Simulation summary

[r2SCAN+U+rVV10] Mn3CoO8 in R-3m: ab-plane hole mass = 2.9 m_0, c-axis hole effective mass = 10 m_0
[r2SCAN] Nb2Ba4TeO12 in R3m: ab-plane hole mass = 3.5 m_0
[r2SCAN] RuZn3Rb2F12 in R-3m: c-axis hole effective mass = 34 m_0
[r2SCAN+rVV10] NpF5 in C2/c: c-axis hole effective mass = 5.3 m_0, hole mass along the b-axis = 43 m_0
[r2SCAN+rVV10] Pb2KCsAs2 in P3m1: ab-plane hole mass = 0.56 m_0, c-axis hole effective mass = 0.33 m_0
[r2SCAN+U+rVV10] CoAgNaBr4 in I-4: ab-plane hole mass = 3.5 m_0, c-axis hole effective mass = 2.9 m_0
[r2SCAN] Al6Mg2CaO12 in P-6: ab-plane hole mass = 9.5 m_0, c-axis hole effective mass = 4.8 m_0
[r2SCAN+rVV10] Hg2MgS3 in Imm2: hole effective mass along the a axis = 0.30 m_0, c-axis hole effective mass = 1.1 m_0, hole mass along the b-axis = 4.0 m_0
[r2SCAN+U] NiTl2Na3O6 in C2/m: hole mass along the b-axis = 2.5 m_0, hole eff. mass (13° from bc-plane normal) = 6.1 m_0, hole effective mass at 13° from the c axis = 9.9 m_0
[r2SCAN+rVV10] IrTe2Cl in R3m: ab-plane hole mass = 1.6 m_0, c-axis hole effective mass = 2.8 m_0
[r2SCAN] NpO5P in Pnma: hole mass along the b-axis = 6.0 m_0, c-axis hole effective mass = 39 m_0
[r2SCAN+rVV10] AcCa2KTe4 in P2/m: mh* at 2° from [101] = 0.45 m_0, hole mass along the b-axis = 1.0 m_0, mh* at 2° from [10−1] = 1.1 m_0
[r2SCAN+rVV10] Mg2KCsAs2 in P4mm: ab-plane hole mass = 0.57 m_0, c-axis hole effective mass = 3.9 m_0
[r2SCAN+rVV10] TlCrP2Se7 in C2: mh* at 4° from [101] = 1.1 m_0, hole mass along the b-axis = 4.2 m_0, mh* at 14° from [10−1] = 5.6 m_0
[r2SCAN+rVV10] In2MnSe3S in P1: hole effective mass at 2° from the c axis = 0.56 m_0, hole effective mass at 11° from the normal to the ac plane = 1.8 m_0, hole effective mass perpendicular to the bc plane = 31 m_0
[r2SCAN+U] Cr10SrO15 in Cmce: hole effective mass along the a axis = 10 m_0, hole mass along the b-axis = 21 m_0, c-axis hole effective mass = 24 m_0
[r2SCAN+rVV10] Y3HoCs4Se8 in R-3m: ab-plane hole mass = 0.53 m_0, c-axis hole effective mass = 3.9 m_0
[r2SCAN] Zn3La3SbSi2O14 in P321: ab-plane hole mass = 8.0 m_0, c-axis hole effective mass = 2.6 m_0
[r2SCAN] K2SrP2O7 in P21/c: hole mass along the b-axis = 8.8 m_0, mh* at 26° from [101] = 10 m_0
[r2SCAN] Na3H2F in C2/c: mh* at 8° from [10−1] = 1.3 m_0, hole mass along the b-axis = 2.1 m_0, mh* at 9° from [101] = 5.3 m_0
[r2SCAN+U] CoCuAg2F6 in P21/c: hole mass along the b-axis = 1.4 m_0, hole effective mass along the a axis = 1.4 m_0
[r2SCAN+U] YMn2AlO2(BO3)2 in Pc: hole eff. mass (3° from bc-plane normal) = 7.3 m_0, hole effective mass at 3° from the c axis = 17 m_0
[r2SCAN+rVV10] KBrCl6 in C2/m: mh* at 11° from [101] = 1.7 m_0, hole mass along the b-axis = 2.0 m_0, mh* at 9° from [10−1] = 3.0 m_0
[r2SCAN] UAcLiO5 in C2/c: hole eff. mass (3° from bc-plane normal) = 0.95 m_0, hole mass along the b-axis = 1.3 m_0, hole effective mass at 3° from the c axis = 5.9 m_0